Calculations on TaSiC<sub>2</sub> (space group P3m1) (-3% uniaxial strain along [11-20]) with LDA yield an electronic density of states near the Fermi level (within about 0.4 eV) of 0.358 states/eV per atom, an energy difference ΔE with respect to the unstrained lattice of 11.91 meV per atom and a uniaxial stress σ (positive in tension) of -10.70 GPa.
Calculations on Ta2PtCu (space group P4/mmm) with PBE yield a lowest q = 0 optical phonon frequency ν<sub>opt</sub> (minus sign if imaginary) of 95.05 cm-1.
Calculations on intermetallic Mn<sub>2</sub>AuZn (space group P4/mmm) (+1.5% uniaxial strain along [110]) with WC (remark: not the ground state) yield an electronic density of states near the Fermi level (within about 0.2 eV) of 0.585 states/eV per atom, an average electron speed at the Fermi level of 4.652 10⁵ m/s, a DOS spin polarization near E<sub>F</sub> of -43.55 % and a largest local magnetic moment (spin contribution) of 3.753 μ_B.
With rev-vdW-DF2, we obtain for SnWSe4 (space group P2/m) (remark: doubtful) a lattice parameter along the a axis of 5.798 Å.